formula & theory & shortest bond from adsorbate C to surface Mo [Å] & shortest bond from adsorbate O to surface Mo [Å] & longest C-C bond length within the adsorbate [Å] & C-O bond length within the adsorbate [Å] \\
\hline
C(CH$_2$CH$_3$)(O)CHCHCHCHCH ring adsorbed on Mo(321) & rev-vdW-DF2 & 2.23 & 2.09 & 1.56 & 1.49 \\